Computed values

- ordered In0.25Ga0.75P0.75Sb0.25 (P3m1, no. 156), (11-20) face, 6.0 Å thick film: HSE06 hybrid DFT ionization potential (IP) 5.55 eV
- Os4SiGe3 (R3): HSE06 hybrid DFT ΔE_f -0.15 eV atom⁻¹
- ordered Mn2Ga0.5Al2.5 (C2/m, no. 12), (100) face, 17.7 Å thick film: DFT (PBEsol) γ_surf 2.12 J m-2
- HfSeTe (P1), neutral Se vacancy (site 1 of 5), 30-atom cell: r2SCAN+D3(BJ) density of states within about 0.4 eV of the Fermi energy 0.347 states/eV per atom
- In8RhSc2 (P4/mmm, no. 123), V_In (q = 0) (site 3 of 3), 33-site supercell, all Δμ = 0 relative to the elemental phases: BLYP (remark: doubtful: it includes the strain energy of another functional's geometry) E_f -0.04 eV
- W4TaTi3 (Cmm2, no. 35), (100) face, 7.9 Å thick film: HSE06 hybrid DFT vacuum work function 3.81 eV
- Mn2YSi2 (I4/mmm, no. 139), (100) face, 7.7 Å thick film: HSE06 hybrid DFT net magnetic moment μ 1.42 μB per atom
- Nb3Si2 (P4/mbm, no. 127), Cd_Nb (4-fold site), 1 out of 18: DFT-LDA substitution energy E_sub 1.26 eV
- Fe5Co6Ge (Immm), neutral Fe vacancy (site 1 of 3), 24-atom cell, from the pure elements: MACE-MPA-0 (machine-learned potential) E_f 1.74 eV
- Pt2YMg4 (P42/mnm, no. 136), Mg_Y (q = 0), 28-site supercell, all Δμ = 0 relative to the elemental phases: mBEEF (remark: doubtful: it includes the strain energy of another functional's geometry) E_f 1.47 eV
- Cr2Zr2HfN5 (C2/m, no. 12), (001) face, 9.8 Å thick film: HSE06 hybrid DFT (remark: doubtful) vacuum work function 2.03 eV
- SnNbTa (I4mm, no. 107), Nb_Ta (q = 0), 27-site supercell: r2SCAN meta-GGA density of states within about 0.4 eV of the Fermi energy 0.462 states/eV per atom